First-principles data

According to r2SCAN+rVV10, the rhombohedral LaSb5O12(10-11)/hexagonal InN(10-10) interface has an interface separation energy of 0.91 J m⁻², a shortest distance across the interface of 2.16 Å and an interface dipole potential of 1.39 eV.
According to r2SCAN+rVV10 with HSE06 band edges, Ru(0001) on GeO2(0001) (quartz structure) has a Schottky barrier to the conduction band of 1.75 eV.